Calculated properties

Q: What does ωB97M-V//PBE0-D3(BJ) in PySCF give for the gas-phase reaction cyclo[C(CO)CHCHCHCH] → cyclo[CCHCHCHCH] + CO (remark: not checked against measurements)?
A: The molar enthalpy of reaction at 298 K is 298.5 kJ mol⁻¹.

Task: estimate the rev-vdW-DF2//r²SCAN+rVV10 result for the removal of one surface atom as TiI4(g) on clean TiN(100) surface after uptake of 5.6 I atoms/nm² (0.71 nm² cell) (remark: not checked against measurements; an upper bound).
Answer: energy of removal at the most favourable site found, using surface ligands where any are needed 5.54 eV

Q: What does PBEsol on r²SCAN geometries give for a La substitutional on vanadium in vanadium aluminum carbide in P6_3/mmc (remark: not checked against measurements)?
A: The defect formation energy of dissolved La, chemical potentials fixed by bulk La and bulk V is 5.02 eV.

Q: What does r²SCAN with semicore states give for a Ga atom (bonded to 5 O at 1.84 to 2.03 Å) in a-Ga-Zn-O (cation ratio Ga:Zn = 5:1) (defect-free, quenched sample 5) (remark: such values missed their lab check; a learned potential made the glass; the sign means little, as η is near 1)?
A: The ⁷¹Ga QCC (C_Q) is -15.0 MHz.

Task: estimate the harmonic transition-state theory on rev-vdW-DF2 result for CH2CHCCH(a) → CH2CHCC(a) + H(a) on Ti5Si3(0001)-Si/Ti (remark: this method missed its lab check on barriers; the program warned about an electronic state).
Answer: log10 k_f(200 °C) in s⁻¹ -0.4, log10 k_f(300 °C) in s⁻¹ 2.0, log10 k_f(400 °C) in s⁻¹ 3.7, log10 of the site-normalized backward rate constant in s⁻¹ at unit coverages, 300 °C -2.5 and log10 γ at 300 °C, γ = reaction probability per gas-surface collision 0.0

Task: estimate the LAK on r²SCAN geometries result for a Ga atom (bonded to 4 O; 3.77 Å from the defect) at an O vacancy (charge 0; the missing O was bonded to 2 Ga and 1 Zn; nearest metals Ga at 1.5 Å, Ga at 1.6 Å, Zn at 1.9 Å, Ga at 3.5 Å and Zn at 3.5 Å) in amorphous indium gallium zinc oxide with an atomic ratio of In:Ga:Zn = 1:3:2 (remark: such values missed their lab check; a learned potential made the glass).
Answer: ⁷¹Ga QCC (C_Q) -11.4 MHz

Q: What does ωB97M-V/SMD//B3LYP-D4 with no outer waters give for the reaction [Ti(C2O4)(OH)2(H2O)2] + C2H2O4 ⇌ [Ti(C2O4)2(H2O)3] + H2O in aqueous solution (ligand, in any protonation state: oxalate) (remark: not checked against measurements, and ωB97M-V/SMD's mean absolute error on binding constants is 9.3 log units)?
A: The log K at 25 °C is -2.1 and the standard Gibbs free energy of reaction at 25 °C is 11.8 kJ mol⁻¹.

Q: What does HISS give for O interstitial defect in the vicinity of the orthorhombic Hf0.5Zr0.5O2(100)/a-Al2O3 interface (0.6 Å into the orthorhombic Hf0.5Zr0.5O2 from interface 1, bonded to 1 Hf + 1 O + 1 Zr at charge 0, bonded to 2 Al + 1 Hf + 1 Zr at charge -2) (remark: one site in one model; a metastable level in HSE06; the defect moves or rebonds away from this site; the same calculation in HSE06 missed its lab check)?
A: The thermodynamic transition level (0/-1) with respect to the valence band maximum of orthorhombic Hf0.5Zr0.5O2 is 3.64 eV.

Q: What does r²SCAN ΔSCF on r²SCAN+rVV10 geometries give for a C atom (in C5HF6O2, which has no bond to the surface; bonded to H and 2 C) of reacted hexafluoroacetylacetone (enol) (split into C5HF6O2 (with no bond to the surface) and H (on O)) on GaN(0001), with OH on three in four of the top Ga atoms and H2O on the rest (coverage 0.95 per nm²) (remark: not checked against measurements; the slab has an unscreened polarization field; the surface is metastable, as it has a lower form; other products may be lower)?
A: The ΔE_B(C 1s) relative to C bound to H and 2 C in gaseous H(hfac) is -2.34 eV, the initial-state part of the C 1s shift (relative to C bonded to H and 2 C in gaseous Hhfac) is -1.19 eV and the final-state (screening) part of the C 1s shift (relative to C bonded to H and 2 C in gaseous Hhfac) is -1.15 eV.

Task: estimate the binary-encounter-Bethe (BEB) theory on G0W0 levels//ωB97X-D3(BJ) result for gaseous Mo(CO)2(NO) (name: dicarbonyl(nitrosyl)molybdenum) (remark: not checked against measurements).
Answer: total electron-impact ionization cross section at 50 eV 14.8 Å², total electron-impact ionization cross section at 70 eV 15.9 Å², total electron-impact ionization cross section at 100 eV 15.9 Å², total electron-impact ionization cross section at 200 eV 13.2 Å², total electron-impact ionization cross section at 500 eV 8.02 Å² and total electron-impact ionization cross section at 1000 eV 4.94 Å²

Task: estimate the HISS result for the complex formed by an Al substitutional on Si and F at an interstitial site in quartz (silica) in P3_221 (net spin 1 μB at charge +1 and 0 μB at charge 0) (remark: the same atoms are lower as another defect; from an extrapolated curve; such barriers missed their lab check, and real ones can be far lower).
Answer: classical barrier for hole capture at charge state 0 (configuration-coordinate diagram) 0.12 eV and Marcus barrier height for hole trapping at the defect with charge 0 0.13 eV

Task: estimate the r²SCAN result for substitutional Ge on the Al site at the Σ3 (111)[1-10] symmetric tilt grain boundary of CsCl-type NiAl (substituting for Al 1.8 Å from the boundary plane, one solute atom per 0.57 nm²) (remark: not checked against measurements).
Answer: ΔE_seg from a substitutional site in bulk NiAl (negative = attractive) -0.32 eV

Q: What does r²SCAN give for interstitial C at the coincidence interface of Si-terminated CoSi2(111) with bcc Ta(110) (one solute atom per 1.22 nm², matched at 5:8 surface cells, rotated by 24.7°, Ta strained by 0.5% and -1.5%) (remark: this method missed its lab check; an idealized interface, with no sites tried inside the Ta; it's nearly two separate defects in one place; on the faces it's nearly two separate defects; the conductor would break within itself first)?
A: The solute-induced change in the work of separation per solute atom in the Rice-Wang model, solute on the CoSi2 side after fracture (negative = embrittling) is 1.71 eV and the ΔW_sep/A, solute on the CoSi2 fracture surface is 0.22 J m⁻².

Q: What does rev-vdW-DF2 give for a single F adatom on monolayer MoSe2 (remark: the same calculation in r2SCAN+rVV10 missed its lab check on barriers)?
A: The lowest hopping diffusion barrier is 0.185 eV.

Q: What does HSE06 on r²SCAN geometries give for an O vacancy with one H 2.2 Å away (charge 0; as H on metal; the missing O was bonded to 2 Ga and 1 Zn; the metals nearest to the vacant site are Ga at 1.9 Å, Zn at 2.5 Å, Ga at 2.7 Å, Zn at 3.1 Å and Zn at 3.2 Å) in amorphous In-Ga-Zn oxide (In:Ga:Zn = 1:1:2) (remark: not checked against measurements; a learned potential made the glass; this form is never the stable one in HSE06)?
A: The rms EPR linewidth ΔB_rms (whole pattern, In, Ga and H hyperfine structure) is 84.7 mT, the root-mean-square width of the entire electron spin resonance spectrum arising from indium, gallium and hydrogen hyperfine interactions (neglecting the nucleus that broadens it most) is 5.5 mT and the effective fraction of the ~160-atom cell over which the spin is delocalised (participation ratio) is 0.026.

Task: estimate the optB86b-vdW on r²SCAN geometries result for vacancy-mediated Sb diffusion in Ru2Al3 in I4/mmm (starting from Sb on Ru's site and a vacancy of Ru, whose lowest pair has Sb moved to Al's site) (remark: the same calculation in r2SCAN missed its lab check; an upper bound).
Answer: activation energy of diffusion at a fixed vacancy concentration 2.86 eV

Task: estimate the RPBE//rev-vdW-DF2 result for the reaction SiH* → H* + Si* on Si-terminated Mo3Si(110) precovered with 4.4 Cl per nm² (1.35 nm² cell) (remark: not checked against measurements).
Answer: reaction energy relative to isolated adsorbed species, without coadsorbate interactions 0.23 eV

Q: What does r²SCAN ΔSCF on r²SCAN+rVV10 geometries give for a surface Ir atom (bonded to 9 Ir, and to 2 C of the adsorbate; 0.2 Å above the adsorbate-free surface's top heavy atom) beside intact adsorbed CoCp2 on pristine iridium (111) substrate (coverage 0.98 per nm²) (remark: its lab check passed, but had no case like this; partly dissociated, with a bond stretched by over 18%; may be in another magnetic state)?
A: The Ir 4f7/2 binding energy (referenced to the Fermi level, calibrated to one measured line) is 60.67 eV, the E_B(Ir 4f7/2) − E_B(substrate Ir 4f7/2) is -0.14 eV, the Ir 4f7/2 XPS shift due to initial-state effects, measured from the substrate's own peak is -0.32 eV and the final-state contribution to the Ir 4f7/2 core-level shift relative to the substrate peak is 0.18 eV.

Q: What does r²SCAN+rVV10 give for a (001)-oriented ferroelectric KNbO3 film (P4mm) sandwiched between short-circuited nickel-terminated NiAl(001) electrodes (16 cation planes thick, ending in NbO2 below and KO above, CsCl-type NiAl strained to fit the film, abrupt single-domain model, polarized toward the top interface) (remark: not checked against measurements; sensitive to the k-mesh; carriers spilled into the film in r2SCAN+rVV10, so barriers and fields reflect a pinned band edge, not the interface)?
A: The dielectric displacement at the film centre is 35.8 μC cm⁻².

Q: What does r²SCAN+rVV10 give for initially clean W(110) after adsorption of 7.1 I atoms per nm² (0.85 nm² cell) (remark: from a provisional projection)?
A: The initial-state average ICOHP of the back bonds to W left unbroken, for surface W that gains 1 added I neighbours is -2.60 eV and the post-modification mean ICOHP of surviving W-W back bonds at surface W bonded to 1 added I is -2.50 eV.

Task: estimate the HSE06 on r²SCAN geometries result for an O atom (bonded to 4 In; 3.90 Å from the defect) at interstitial H (charge +1; as a hydroxyl; nearest metals In at 2.5 Å, In at 2.6 Å, Ga at 2.6 Å, In at 3.0 Å and In at 3.3 Å) in amorphous In-Ga oxide (In:Ga = 2:1) (remark: such values missed their lab check; a learned potential made the glass).
Answer: nuclear quadrupole coupling constant C_Q of ¹⁷O 2.20 MHz

Q: What does rev-vdW-DF2 give for the reaction Rh(acac)(cod)* → Rh(cyclo[CCH2CH2CHCHCH2CH2CH])(acac)* + H* on Rh(100) (acac: acetylacetonate, cod: 1,5-cyclooctadiene)?
A: The breaking C-H bond distance at the TS is 1.44 Å, the abs(ν_imag) at the TS, rigid slab is 715 1/cm, the q_Bader(ads) at the TS is -0.41 e and the change in forward activation energy on including zero-point energy is -0.13 eV.

Q: What does r²SCAN+rVV10 give for the band of the antisymmetric Hf-N stretch of N bonded to two C and Hf (mixed with the skeletal bend at N bonded to two C and Hf; rock of CH3 bonded to N; one mode per cell) at the reacting site after the step O-H* + Hf(NMe2)4 → O-Hf(NMe2)3* + HNMe2 on (0001)-oriented SiC (4H polytype) with one OH bonded to each uppermost silicon atom (1.0 nm² cell) (remark: an idealized termination; the product may have lower forms; less sure, as it couples to atoms that were held)?
A: The harmonic vibrational wavenumber ν̃ is 525 1/cm and the harmonic band position after H → D exchange is 454 1/cm.

Task: estimate the r²SCAN+rVV10 result for the etch step *AlF + HCl(g) → *AlF-Cl + H (on 1 N), where Cl is shared with Al (HCl splitting its H-Cl bond) on AlN(0001) with F:Al(top) = 3:4 (at a site with one Al that starts bonded to F at 1.67, N at 1.91, N at 1.93 and N at 1.93 Å, 1.00 nm² cell) (remark: not checked against measurements; a higher saddle may lie on the way; a lower path may exist; the molecule first splits at other atoms; the polar slab has an unscreened field; the saddle covers only a later part of the step).
Answer: barrier height ΔE‡ above the adsorbed pre-reaction complex 1.46 eV and transition-state energy minus the sum of the isolated reactant energies 0.23 eV

Task: estimate the r²SCAN on HSE06 geometries result for Zr on Hf's site next to interstitial O in HfO2 in Pca21 (charge -1, spin 1/2, about C1 symmetry, nucleus: O with 1 O at 2.00 Å, 2 Hf at 2.06 to 2.07 Å and 1 Zr at 2.32 Å, part of the defect, 2.0 Å from the atom with the most spin) (remark: this charge is never the stable one; the electron may be partly the host's own).
Answer: electric quadrupole interaction constant eQV_zz/h of O-17 -6.15 MHz and Voronoi atomic spin population ρ 0.365 electrons

Task: estimate the HSE result for P on Si's site with added H near the interface of SiO2 on the polar faces of 4H-SiC (5.8 Å into the 4H-SiC from interface 1, the Si face, (0001), of 4H-SiC against SiO2) (remark: one site in one model; the passivant doesn't stay bonded at the defect).
Answer: M_tot (spin) for charge state +2 0.00 μB

Q: What does LAK on r²SCAN geometries give for Ga-site-doped GaAs (F-43m) with 6.9×10²⁰ Al atoms per cm³ (3.12% of that sublattice) (periodic array of neutral dopants, at the undoped r2SCAN lattice, no spin-orbit coupling) (remark: not checked against measurements)?
A: The energy of the L valley above the CBM (undoped) is 0.269 eV and the dopant-induced change in the L-valley offset from the conduction band edge is -0.009 eV.

Q: What does LAK on r²SCAN geometries give for an O atom (bonded to 4 In; 3.81 Å from the defect) at an O vacancy holding one H (charge +1; as H on metal; the missing O was bonded to 4 In; nearest metals In at 2.2 Å, In at 2.3 Å, In at 2.3 Å, In at 2.6 Å and In at 3.9 Å) in amorphous In2O3 (remark: such values missed their lab check; a learned potential made the glass; the sign means little, as η is near 1)?
A: The nuclear quadrupole coupling constant C_Q of ¹⁷O is -2.53 MHz.

Task: estimate the HSE result for the complex formed by a Mg substitutional on Zr and a Ta substitutional on Zr in monoclinic zirconia (charge -2, spin 1/2, about C1 symmetry, nucleus: O with 1 Zr at 1.98 Å, 1 Ta at 2.00 Å and 1 Mg at 2.16 Å, 2.0 Å from the atom with the most spin).
Answer: isotropic part of the ¹⁷O hyperfine tensor 5.91 MHz, ¹⁷O dipolar hyperfine coupling T (A∥ = a_iso + 2T) -2.49 MHz, electric quadrupole interaction constant eQV_zz/h of O-17 -1.65 MHz, η_Q 0.86, Voronoi atomic spin population ρ 0.033 electrons and spin-up minus spin-down s occupation in the atom's PAW sphere -0.001 electrons

Q: What does r²SCAN+rVV10 give for AlN, layered hexagonal, buckling suppressed by constraint, Dy dopant on 25% of cation sites (stress-free, one quasi-random Al36Dy12N48 cell)?
A: The volume per cation is 23.18 Å3 and the c/a is 1.300.

Task: estimate the HSE result for B on Si's site with added H near the interface of HfO2 on Si(001) (0.0 Å into the amorphous HfO2 from interface 1, the upper (001) face of Si against HfO2) (remark: one site in one model; the passivant doesn't stay bonded at the defect; not checked against measurements).
Answer: binding energy relative to interstitial H at a depth of 7.9 Å in the Si (positive if bound) with the Fermi level at the Si conduction band minimum 1.44 eV

Q: What does r²SCAN give for Ti replacing Sc at the coincidence heterointerface of Al3Sc(111) and the Ta-terminated (0001) face of WC-prototype TaN (one solute atom per 0.87 nm², matched at 1:4 surface cells, rotated by 0°, TaN strained by -1.6% and -1.6%) (remark: this method missed its lab check; an idealized interface, with no sites tried inside the TaN; the host has moments that may be an artifact; the conductor would break within itself first)?
A: The solute-induced change in the work of separation per solute atom in the Rice-Wang model, solute on the TaN side after fracture (negative = embrittling) is 2.43 eV and the ΔW_sep/A, solute on the TaN fracture surface is 0.45 J m⁻².